MACE-MPA-0 (machine-learned potential) predicts that TaW3Ir2 (Cmmm) has a lowest Γ-point phonon frequency excluding acoustic modes (imaginary reported as negative) of 41.94 cm⁻¹.

PET-OMat-S (machine-learned potential) predicts that In4P2NSb (Pmm2, #25) has a lowest Γ-point phonon frequency excluding acoustic modes (imaginary reported as negative) of 40.22 cm⁻¹.

SevenNet-l3i5 (machine-learned potential) predicts that Zn8S3O2SeTe2 (Pmm2, #25) has a lowest Γ-point phonon frequency excluding acoustic modes (imaginary reported as negative) of 22.00 cm⁻¹.

vdW-DF-cx gives TlHCl2 (P21/m, #11) (remark: doubtful: it relaxed to a cell whose proportions differ from the given one's by over 8%) a lowest Γ-point phonon frequency excluding acoustic modes (imaginary reported as negative) of 18.56 cm⁻¹.